First-principles data

We ran ωB97M-V//ωB97X-D3(BJ) on the gas-phase dissociation AlCl2(dmae)⁺ → AlCl2⁺ + dmae (dmae: 2-dimethylaminoethoxo) (remark: not checked against measurements) and found that its dissociation energy at 0 K is 4.62 eV.

We ran r²SCAN on a Ga atom (bonded to 4 O at 1.82 to 1.91 Å) in amorphous oxide with a metal composition of In:Ga:Zn = 1:3:2 (defect-free, quenched sample 3) (remark: such values missed their lab check; a learned potential made the glass; the sign means little, as η is near 1) and found that its quadrupole coupling C_Q of ⁷¹Ga is 18.8 MHz and its field-gradient asymmetry η is 1.

We ran HISS + transition-state theory with r2SCAN prefactors on interstitial H in amorphous In-Ga-Zn oxide (In:Ga:Zn = 1:3:6) (154-atom sample no. 1) (remark: a learned potential made the glass; the activation energy is too high, to judge by measurements) and found that its log10 of the defect's diffusivity in cm²/s (at 100 °C, Fermi level at the conduction band minimum, with trapping at charge -1) is -19.4, its log10 of the defect's diffusivity in cm²/s (at 200 °C, Fermi level at the conduction band minimum, with trapping at charge -1) is -15.6, its log10 of the defect's diffusivity in cm²/s (at 300 °C, Fermi level at the conduction band minimum, with trapping at charge -1) is -13.1 and its log10 of the defect's diffusivity in cm²/s (at 400 °C, Fermi level at the conduction band minimum, with trapping at charge -1) is -11.4.

We ran B2GP-PLYP-D3(BJ)//ωB97X-D3(BJ) on the gas-phase ion-pair formation e⁻ + GaMe2(NHMe) → GaMe2⁻ + NHMe⁺ (rearranged) + e⁻ (remark: not checked against measurements) and found that its thermochemical threshold energy at 0 K is 8.73 eV.

When Cp adsorbed on Ir(111) precovered with 5.8 O per nm² (1.03 nm² cell) is calculated with r2SCAN+rVV10//rev-vdW-DF2 (remark: the same calculation in rev-vdW-DF2 missed its lab check on clean surfaces), the formation energy (against CH4(g) and H2(g)) is 4.34 eV and the change in adsorption energy from the clean surface (positive if weaker) is 0.29 eV.

When an In atom (neighbours O at 2.06, 2.26, 2.30, 2.37 and 2.40 Å; H at 1.73 Å; nearest metal Ga at 2.94 Å; 1.73 Å from the defect) at an O vacancy holding one H (charge +1; as H on metal; the missing O was bonded to 4 In; nearest metals In at 2.1 Å, In at 2.2 Å, In at 2.3 Å, In at 3.0 Å and Ga at 3.3 Å) in amorphous oxide of In and Ga in the atomic ratio 3:1 is calculated with HSE06 ΔSCF on r2SCAN geometries (remark: not checked against measurements; a learned potential made the glass; without the cell's charged background, about 0.2 eV higher per unit of positive charge), the core-level In 3d binding-energy shift (relative to its element's mean in the defect-free film) is 0.39 eV.

When Ruddlesden-Popper-type Sr<sub>4</sub>Ti<sub>3</sub>O<sub>10</sub> ((001) film at +2% biaxial strain, space group Aea2, the ideal Ruddlesden-Popper cell's axes a ≤ b, single domain at 0 K and fixed strain) is calculated with LDA (remark: the same calculation in r2SCAN+rVV10 missed its lab check; the cell is polar, so this may be a frozen ferroelectric's response), the lowest principal static permittivity is 28.5, the middle principal static permittivity is 87.4 and the highest principal static permittivity is 124.

We ran binary-encounter-Bethe (BEB) theory on Hartree-Fock orbitals with an ωB97M-V threshold on gaseous B(SiH3)2 (name: bis(silyl)boron) (remark: not checked against measurements) and found that its total electron-impact ionization cross section at 8 eV is 0.0889 Å², its total electron-impact ionization cross section at 10 eV is 0.447 Å², its total electron-impact ionization cross section at 12 eV is 0.807 Å², its total electron-impact ionization cross section at 15 eV is 2.21 Å², its total electron-impact ionization cross section at 20 eV is 5.05 Å² and its total electron-impact ionization cross section at 30 eV is 8.78 Å².

When MoCl<sub>5</sub> on the (0001) face of β-Si<sub>3</sub>N<sub>4</sub> with surface densities of 6.0 nm⁻² F and 6.0 nm⁻² NH (coverage 0.67 per nm², intact) is calculated with rev-vdW-DF2//r2SCAN+rVV10 (remark: not checked against measurements), the adsorption energy (negative if bound) is -0.48 eV.

When wurtzite AlN with La on 8.33% of the cation sites ((0001) film at -3% biaxial strain, one quasi-random Al44La4N48 cell) is calculated with r2SCAN+rVV10 (remark: this method missed its lab check), the electromechanical coupling kt² is 2.6 %.

When an As atom (bonded to 2 Ga at 2.42 to 2.49 Å and 2 In at 2.64 to 2.66 Å; 4.0 Å from the defect's centre; 7.8 Å into the In0.5Ga0.5As from the interface) at an As vacancy (charge +1; 7.9 Å into the In0.5Ga0.5As from the interface) in a stack of Al<sub>2</sub>O<sub>3</sub>/cation-terminated In<sub>0.5</sub>Ga<sub>0.5</sub>As(001) is calculated with HSE06 ΔSCF (remark: atoms' shifts narrowly missed their lab check; one small model of the interface; the alloy is an ordered stand-in), the core-level As 3d binding-energy shift (relative to the same atom without the defect) is 0.42 eV.

We ran HSE06+D3(BJ)//r2SCAN+rVV10 on an adsorbed Pt monomer on clean HfO<sub>2</sub>(-111) (monoclinic phase) (unreacted with the surface) (remark: the same calculation in r2SCAN+rVV10 missed its lab check; rests on an intact structure that is metastable against reacting with the surface; a lower structure may have been missed) and found that its binding energy against the free atom (positive if bound) is 2.78 eV.

When a Zn atom (bonded to 5 O; to 4 O without the defect; 3.89 Å from the defect) at an O vacancy holding one H (charge +1; as H on metal; the missing O was bonded to 1 In, 1 Ga and 2 Zn; nearest metals Zn at 1.9 Å, Ga at 1.9 Å, In at 2.2 Å, Zn at 2.4 Å and In at 3.4 Å) in amorphous In-Ga-Zn oxide (In:Ga:Zn = 1:1:2) is calculated with HSE06 on r2SCAN geometries (remark: such values missed their lab check; a learned potential made the glass), the quadrupole coupling C_Q of ⁶⁷Zn is 15.8 MHz.

We ran transition-state theory with Eckart tunneling on PW6B95-D3(BJ)//ωB97X-D3(BJ) on the gas-phase reaction C6H5NH2 + cyclo[OSiH2OSiH2OSiH2] → C6H5NHSiH2OSiH2OSiH2OH (second reactant: a molecular model of a siloxane ring of three Si; surface modeled: silica) (remark: not checked against measurements) and found that its log10 of the rate constant in cm³ molecule⁻¹ s⁻¹ (100 °C, high-pressure limit) is -32.4, its log10 of the rate constant in cm³ molecule⁻¹ s⁻¹ (200 °C, high-pressure limit) is -28.7, its log10 of the rate constant in cm³ molecule⁻¹ s⁻¹ (300 °C, high-pressure limit) is -26.4 and its log10 of the rate constant in cm³ molecule⁻¹ s⁻¹ (400 °C, high-pressure limit) is -24.7.

When the reaction MoCl5* + H* → MoCl4* + HCl* on Mo(110) is calculated with RPBE//rev-vdW-DF2 (remark: this method puts whole depositions too far uphill), the reaction energy (each species adsorbed separately) is 0.93 eV.

We ran LDA on polar orthorhombic (Pca21) Hf0.5Zr0.5O2 with Ti on 6.25% of the cation sites (clamped to the polar phase's (001) plane at +2% biaxial strain, in its own lowest orientation, one quasi-random Hf15Zr15Ti2O64 cell) (remark: not checked against measurements) and found that its energy relative to the polar Pca21 film is -11.1 meV per formula unit.